Computed values

compound & system & method & remark & stable charge across the gap of monolayer MoS2 [e] \\
\hline
S substituting for O near the interface of amorphous SiO₂ on single-layer MoS₂ & 4.1 Å into the amorphous SiO2 from interface 2, at a site bonded to 2 Si & r2SCAN+rVV10 & one site in one model; shallow levels aren't counted & 0.00 \\
O vacancy with 2 F atoms added near the interface between amorphous Al₂O₃ and monolayer MoS₂ & 1.5 Å into the amorphous Al2O3 from interface 1 & r2SCAN+rVV10 & one site in one model; shallow levels aren't counted & 0.00 \\